Calculated properties

| formula | case | method | remark | isotropic ²⁷Al hyperfine coupling a [MHz] | axial ²⁷Al hyperfine coupling b (A∥ = a + 2b) [MHz] |
|---|---|---|---|---|---|
| alpha-Al2O3 | nitrogen–nitrogen defect pair (N_{O}–N_{O}), charge +2, spin 1, about C1 symmetry, nucleus: Al with 4 O at 1.74 to 2.08 Å and 2 N at 1.94 to 2.08 Å, 1.94 Å from the atom with the most spin | r²SCAN on HSE06 geometries | the isotropic part lacks core polarization | -3.77 | 2.70 |